{"formula": "cadmium dichloride", "case": "two-dimensional crystal", "xc": "PBE", "theoretical minimum vertical band gap [eV]": 3.863}
{"formula": "Ba2TiSnO6", "sg": "P4/mmm", "xc": "PBE0", "theoretical minimum vertical band gap [eV]": 4.199}